## Ir4RhAl5 [P4/mmm], (110) surface, 8.5 Å film
rMS-RPBEl results
work function Φ: 5.02 eV

## Bi2S2Te [R-3m], sheet, 3 layers
MACE-MPA-0+D3(BJ) (machine-learned potential) results
cleavage energy E_cl: 0.29 J m-2

## CrLaOSe2(010) surface [C2/m], film thickness 3.9 Å
HSE06 results
magnetic moment: 0.60 Bohr magnetons per atom

## TiSn4Se10 [C2/m], sheet, 2 layers
r2SCAN+D3(BJ) results
valence band maximum below the vacuum level: 6.05 eV

## CaTaNbRu3 [I4/mmm]
AM05 results
remark: doubtful: it includes the strain energy of another functional's geometry
E_mix (ref. CaNb2Ru3 and CaTa2Ru3, both P4/mmm): 1.232 meV/atom

## Ti4NO(110) surface [I41md], film thickness 12.3 Å
vdW-DF3-opt1 results
remark: doubtful: the cells may differ in a second way, such as a distortion that only some of them made, so their differences needn't come from the stated change
work function Φ: 3.58 eV

## SnInCdSr4Si [Cm]
PBEsol results
E_mix (ref. Sr4CdInSi2 and Sr4CdInSn2, both Pmm2): 6.141 meV/atom

## Ge5SeS5 [P1]
PBEsol results
calculated density: 4.648 g cm⁻³
nearest-neighbor distance averaged over all atoms: 2.531 Å
lattice parameter a: 6.379 Å
b-axis length: 6.401 Å
cell parameter along the c axis: 6.440 Å
average bond length from Se to its 5 closest atoms: 2.680 Å

## Pd2Mo(0001) surface [R-3m], film thickness 6.7 Å
r2SCAN results
surface energy σ: 1.18 J m-2

## KTlCl2 [R-3m], neutral Cu interstitial, 28-atom cell
HSE06 results
calculated largest energy gap near the Fermi level: 4.063 eV
calculated highest occupied to lowest unoccupied eigenvalue gap: 0.000 eV

## Cu4Al2InBS8 [C2]
PBEsol+D3 results
average volume per atom: 17.2 Å3/atom

## Fe2La2O3S2(100) surface [I4/mmm], film thickness 5.9 Å
r2SCAN results
calculated bandgap: 0.00 eV

## AlAu3Pd(110) surface [C2/m], film thickness 11.4 Å
SevenNet-0 (machine-learned potential) results
surface energy σ: 0.96 J m-2

## Ti4CP2N [P-3m1], As_P center, 1 out of 8
HSE06 results
DOS within ~0.4 eV of E_F: 0.324 states/eV per atom

## Bi2STeI2 [Pm], two-dimensional structure, 3 monolayers
r2SCAN+D3(BJ) results
cleavage energy E_cl: 0.24 J m-2

## CoCrB(110) surface [Fmmm], film thickness 5.3 Å
PBEsol results
DOS within ~0.2 eV of E_F: 1.037 states/eV per atom
degree of spin polarisation around E_F: 4.41 %
maximum spin magnetic moment on a single atom: 1.255 μB

## Fe3CoNi6 [P21/m], (010) surface, 4.0 Å film
r2SCAN results
DOS within ~0.2 eV of E_F: 0.742 states/eV per atom
degree of spin polarisation around E_F: -59.31 %
maximum spin magnetic moment on a single atom: 3.205 μB

## TlAg2AsS4(010) surface [I222], film thickness 16.9 Å
WC results
remark: doubtful: it includes the strain energy of another functional's geometry
surface energy σ: 0.20 J m-2

## ZrCdTlF7 [Cmcm], neutral V_F center (site 4 of 4), 40-site supercell
r2SCAN results
M_tot per cell: 1 μB

## LaAu2GaSi [P4/nmm], (100) surface, 6.5 Å film
PET-MAD-S 1.6 (machine-learned potential) results
surface energy σ: 1.16 J m-2

## TiCu4Te4 [I-42m]
r2SCAN results
lattice parameter a: 5.956 Å
cell parameter along the c axis: 12.06 Å

## TaTiNbW4Cr [Cm]
PBEsol results
average volume per atom: 15.5 Å3/atom

## Ni2Pd3Fe3Mn2(110) surface [P4mm], film thickness 5.7 Å
PBEsol results
remark: not the ground state
work function Φ: 4.64 eV

## ordered In0.875Al0.125P0.75As0.25 [R3m], neutral Al_In center (site 7 of 7), 48-site supercell
HSE06 results
calculated largest energy gap near the Fermi level: 1.124 eV
calculated highest occupied to lowest unoccupied eigenvalue gap: 1.124 eV

## AlCu3Ca2Ge4 [P-4m2], neutral Ge_Cu center (8-fold site), 30-atom supercell, elemental reference states
optPBE-vdW results
remark: doubtful: it includes the strain energy of another functional's geometry
ΔE_f: 1.26 eV

## LaPdGa2Si [Imm2]
PBEsol results
DOS within ~0.2 eV of E_F: 0.253 states/eV per atom
Voigt–Reuss–Hill shear modulus: 47.94 GPa
Young's modulus E in the Hill approximation: 125.0 GPa
Poisson's ratio (Voigt–Reuss–Hill average): 0.303
speed of sound (longitudinal, polycrystalline): 4.785 km s⁻¹
S-wave velocity of the polycrystalline material: 2.542 km s⁻¹

## Pd4In3Al [P4/mmm], (110) surface, 11.1 Å film
HSE12 results
calculated bandgap: 0.00 eV

## TaAgSeS2 [Cmcm]
r2SCAN results
average volume per atom: 20.0 Å3/atom

## Zr3N4(11-20) surface [R-3m], film thickness 8.5 Å
r2SCAN results
electron affinity (EA): 2.17 eV

## Sn4ZnCu3Sr2 [C222]
vdW-DF3-opt1 results
DOS within ~0.4 eV of E_F: 0.357 states/eV per atom

## In7As2Sb5 [C2/m], neutral V_In center (site 1 of 4), 42-atom supercell, elemental reference states
r2SCAN results
remark: doubtful
ΔE_f: 0.58 eV

## In3Zn2 [P63/mmc], neutral V_Zn center, 30-atom supercell, Zn-rich conditions
r2SCAN+D3(BJ)-ATM+SOC results
remark: doubtful: it includes the strain energy of another functional's geometry
ΔE_f: 0.45 eV